Computed values

1. dissociative electron ionisation of an isolated NiO(OH) molecule into Ni(OH)⁺, atomic oxygen and 2 outgoing electrons: B2GP-PLYP-D3(BJ)//ωB97X-D3(BJ) (remark: not checked against measurements) thermochemical threshold energy at 0 K 11.97 eV
2. dissociative electron ionisation of an isolated InCl₃(OH₂) molecule into InCl₂(OH₂)⁺, atomic chlorine and 2 outgoing electrons: CCSD(T)//ωB97X-D3(BJ) (remark: not checked against measurements) thermochemical threshold energy at 0 K 11.11 eV
3. gas-phase reaction e + Co(O₂CH) → Co⁺ + O₂CH + 2e: ωB97M-V//ωB97X-D3(BJ) (remark: not checked against measurements) thermochemical threshold energy at 0 K 11.44 eV
4. gas-phase dissociative electron attachment e⁻ + SnCl4(NCMe) → SnCl4⁻ + MeCN, NCMe: acetonitrile: r2SCAN-D4//ωB97X-D3(BJ) (remark: not checked against measurements) thermochemical threshold energy at 0 K -2.28 eV
5. gas-phase dissociative ionization e⁻ + ZnHEt → ZnH + C2H5⁺ + 2 e⁻: PBE0-D3(BJ)//ωB97X-D3(BJ) (remark: not checked against measurements) thermochemical threshold energy at 0 K 10.88 eV
6. dissociative electron capture by gaseous IrBr(CO)₃ to form the IrBr(CO)₂⁻ anion and neutral CO: PBE0-D3(BJ)//ωB97X-D3(BJ) (remark: not checked against measurements) thermochemical threshold energy at 0 K -0.52 eV
7. gas-phase dissociative electron attachment e⁻ + BCl3(SMe2) → BCl2(SMe2) + Cl⁻: r2SCAN-D4//ωB97X-D3(BJ) (remark: not checked against measurements) thermochemical threshold energy at 0 K 0.96 eV
8. reaction AsH(CF₃)(g) + e⁻ → As(CF₃)⁻(g) + H(g): B2GP-PLYP-D3(BJ)//ωB97X-D3(BJ) (remark: not checked against measurements) thermochemical threshold energy at 0 K 1.16 eV
9. gas-phase dissociative electron attachment e⁻ + PMe2(NHMe) → PMe(NHMe)⁻ + CH3: ωB97M-V//ωB97X-D3(BJ) (remark: not checked against measurements) thermochemical threshold energy at 0 K 2.57 eV
10. gas-phase dissociative ionization e⁻ + Mo(allyl)(CO)2 → Mo(CO)2 + allyl⁺ + 2 e⁻: r2SCAN-D4//ωB97X-D3(BJ) (remark: not checked against measurements; a ground state's spin is unsure) thermochemical threshold energy at 0 K 11.11 eV
11. gas-phase dissociative ionization e⁻ + SnH3(OiPr) → SnH2(OiPr)⁺ + H + 2 e⁻: PBE0-D3(BJ)//ωB97X-D3(BJ) (remark: not checked against measurements) thermochemical threshold energy at 0 K 10.13 eV
12. gas-phase dissociative electron attachment e⁻ + n-Si4H10 → SiH3SiH2SiH2 + SiH3⁻, parent molecule: tetrasilane: r2SCAN-D4//ωB97X-D3(BJ) (remark: not checked against measurements) thermochemical threshold energy at 0 K 1.67 eV
13. In⁺ + O⁻ ion-pair channel in gas-phase electron–InO collisions: ωB97M-V//ωB97X-D3(BJ) (remark: not checked against measurements) thermochemical threshold energy at 0 K 7.65 eV
14. dissociative electron ionisation of an isolated AsFBr₂ molecule into AsFBr⁺, atomic bromine and 2 outgoing electrons: r2SCAN-D4//ωB97X-D3(BJ) (remark: not checked against measurements) thermochemical threshold energy at 0 K 11.48 eV
15. the gas-phase dissociative ionization e⁻ + GeH2(OH2) → GeH2 + H2O⁺ + 2 e⁻: CCSD(T)//ωB97X-D3(BJ) (remark: not checked against measurements) thermochemical threshold energy at 0 K 12.99 eV
16. the gas-phase dissociative ionization e⁻ + OsMe4 → OsMe3⁺ + CH3 + 2 e⁻: ωB97M-V//ωB97X-D3(BJ) (remark: not checked against measurements) thermochemical threshold energy at 0 K 10.06 eV